DFT results

crystal & space group & case & functional & remark & surface energy γ [J m⁻²] \\
\hline
In$_5$NAs$_3$Sb (11$\bar{2}$0) & R3m, rhombohedral & 8.4 Å slab & DFT-HSE06 & doubtful: it includes the strain energy of another functional's geometry & 0.26 \\
NaYSSe (11$\bar{2}$0) & R3m, rhombohedral & 8.0 Å slab & vdW-DF3-opt2 & doubtful: it includes the strain energy of another functional's geometry & 0.88 \\
Mg$_4$NiCu (101) & P4/mcc, tetragonal & 4.0 Å slab & MACE-MPA-0 (machine-learned potential) & - & 0.90 \\
Fe$_2$Pd$_8$Au (110) & C2/m, monoclinic & 11.2 Å slab & MACE-MPA-0 (machine-learned potential) & - & 1.64 \\
AgSn$_5$ (100) & Cmmm, orthorhombic & 10.0 Å slab & DFT-PBEsol & - & 0.39 \\
Ti$_2$Ta$_2$NbRu$_5$ (101) & P4/mmm, tetragonal & 12.0 Å slab & DFT-PBEsol & - & 3.03 \\
Au$_5$Cu$_4$Ge (101) & P4/mmm, tetragonal & 9.2 Å slab & vdW-DF & doubtful: it includes the strain energy of another functional's geometry & 1.20 \\
Hf$_4$TiN$_5$ (110) & I4/m, tetragonal & 19.9 Å slab & DFT-PBEsol & - & 2.51 \\
CaAlSiN3 & P21 & (100) surface, 4.9 Å film & PET-OMAD-S (machine-learned potential) & - & 1.47 \\
Ta10Nb & C2/m & (001) surface, 7.1 Å film & DFT-HSE06 & doubtful: it includes the strain energy of another functional's geometry & 2.86 \\
Ru$_5$PdGa$_6$ (001) & Immm, orthorhombic & 19.1 Å slab & r2SCAN+rVV10+SOC & doubtful: it includes the strain energy of another functional's geometry & 2.22 \\
Rh$_5$Ni$_4$ (001) & I4/mmm, tetragonal & 5.5 Å slab & DFT-r2SCAN & doubtful & 2.50 \\
RbZnP & P-6m2 & (11-20) surface, 12.2 Å film & DFT-PBEsol & - & 0.48 \\
Ag6Al & C2/m & (001) surface, 18.8 Å film & r2SCAN+D3(BJ)-ATM & - & 1.33 \\
Co$_3$Si$_2$ (0001) & P$\bar{3}$m1, trigonal & 9.3 Å slab & DFT-PBEsol & - & 2.18 \\
Ni$_4$Zn (110) & I4/m, tetragonal & 11.8 Å slab & DFT-r2SCAN & - & 2.63 \\